monolayer SnSe2 on Pt(111) by r2SCAN+rVV10 with HSE06 band edges (remark: this method failed a lab check: a barrier's change between two contacts, against spectra) => φ<sub>Bn</sub> 0.0960 eV, φ<sub>Bp</sub> 1.34 eV
ZrSeS on HfSe2 by r2SCAN+rVV10 => binding energy between the layers 13.6 meV/Å^2, vertical distance between the layers 3.36 angstrom, interface dipole 0.0242 eV
cubic barium fluoride (110)/orthorhombic lanthanum yttrium oxide (100) heterointerface, coincidence cell 2 by r2SCAN+rVV10 with HSE06 band edges => E<sub>v</sub>(BaF<sub>2</sub>) - E<sub>v</sub>(LaYO<sub>3</sub>) -4.31 eV, E<sub>c</sub>(BaF<sub>2</sub>) - E<sub>c</sub>(LaYO<sub>3</sub>) -1.84 eV
Fm-3m NaCl(100) on F-43m ZnSe(100) by r2SCAN+rVV10 with HSE06 band edges => E<sub>v</sub>(NaCl) - E<sub>v</sub>(ZnSe) -3.04 eV, E<sub>c</sub>(NaCl) - E<sub>c</sub>(ZnSe) 1.31 eV
cubic strontium oxide (100)/tetragonal Sr<sub>4</sub>P<sub>2</sub>O(001) heterointerface by r2SCAN+rVV10 with HSE06 band edges => E<sub>v</sub>(SrO) - E<sub>v</sub>(Sr<sub>4</sub>P<sub>2</sub>O) -2.02 eV, E<sub>c</sub>(SrO) - E<sub>c</sub>(Sr<sub>4</sub>P<sub>2</sub>O) 0.850 eV
titanium ditelluride–single-layer MoSi<sub>2</sub>N<sub>4</sub> interface by r2SCAN+rVV10 => work of separation without relaxation 0.278 J/m2, vertical distance between the monolayer and the surface 3.54 angstrom, WF of the contact 5.02 eV, vacuum level shift on adding the 2D layer -0.162 eV
hexagonal tungsten carbide (10-10)/cubic cuprous oxide (110) stack by r2SCAN+rVV10 with HSE06 band edges (remark: this method failed a lab check: a barrier's change between two metals on one substrate) => φ<sub>Bn</sub> 1.17 eV, φ<sub>Bp</sub> 0.785 eV
tetragonal Al30 Hf1 Nb3 Ta2 Zr4 in I4mm, partner: Al(001) by r2SCAN+rVV10 => r2SCAN+rVV10 work of adhesion W<sub>ad</sub> with Al(001) 3.85 J/m2
hexagonal thulium(10-11)/rhombohedral barium hexafluorogermanate (11-20) by r2SCAN+rVV10 => minimum atom–atom distance between film and substrate 2.06 angstrom, interface dipole 0.404 eV
orthorhombic sodium magnesium fluoride (010)/hexagonal gallium nitride (11-20) heterointerface by r2SCAN+rVV10 with HSE06 band edges => E<sub>v</sub>(NaMgF<sub>3</sub>) - E<sub>v</sub>(GaN) -4.24 eV, E<sub>c</sub>(NaMgF<sub>3</sub>) - E<sub>c</sub>(GaN) 2.16 eV
cubic potassium iodide (100)/cubic magnesium ditelluride (100) heterointerface by r2SCAN+rVV10 with HSE06 band edges => E<sub>v</sub>(KI) - E<sub>v</sub>(MgTe<sub>2</sub>) -1.26 eV, E<sub>c</sub>(KI) - E<sub>c</sub>(MgTe<sub>2</sub>) 1.71 eV
TiZr on amorphous HfO2 by r²SCAN (remark: a learned potential made the glass; this method failed a lab check: effective work function on HfO₂) => effective workfunction Φ<sub>eff</sub> 3.57 eV
monoclinic O1 Ta3 in C2/m by r²SCAN => cell volume per atom 15 Å³/atom
hexagonal Ti<sub>3</sub>Se<sub>4</sub>(10-10)/cubic beryllium sulfide (110) by r2SCAN+rVV10 => minimum atom–atom distance between film and substrate 2.22 angstrom, interface dipole -0.313 eV
cubic zinc sulfide (110)/monoclinic niobium pentoxide (100) by r2SCAN+rVV10 => ideal work of separation 0.447 J/m2, minimum atom–atom distance between film and substrate 1.99 angstrom, interface dipole 0.209 eV
Fm-3m CeO2(110) on Cmc21 Bi2SiO5(110) by r2SCAN+rVV10 with HSE06 band edges => E<sub>v</sub>(CeO<sub>2</sub>) - E<sub>v</sub>(Bi<sub>2</sub>SiO<sub>5</sub>) -0.533 eV, E<sub>c</sub>(CeO<sub>2</sub>) - E<sub>c</sub>(Bi<sub>2</sub>SiO<sub>5</sub>) -0.793 eV